Calculated properties

Calculations on Sr2ScSbO6 in P21/c with HSE yield a theoretical E_g^dir of 5.71 eV and a theoretical band gap in the presence of spin-orbit coupling of 5.71 eV. Calculations on HfK2Te3 in P2_1/m with HSE yield a theoretical E_g^dir of 1.27 eV and a theoretical band gap in the presence of spin-orbit coupling of 1.09 eV.